First-principles data

## α-Al2O3 [R-3c], interstitial Co, net spin 3 μB at charge +2 and 2 μB at charge +1
DD-r2SCAN results
remark: such values missed their lab check
relaxation energy in charge state +2, from the equilibrium geometry of charge state +1: 1.34 eV
Huang–Rhys factor S for relaxation in charge state +2 from the geometry of charge state +1: 16
effective phonon energy at charge +2, +2/+1 configuration coordinate: 79 meV
relaxation energy in charge state +1, from the equilibrium geometry of charge state +2: 1.32 eV
Huang–Rhys factor S for relaxation in charge state +1 from the geometry of charge state +2: 15
effective phonon energy at charge +1, +2/+1 configuration coordinate: 78 meV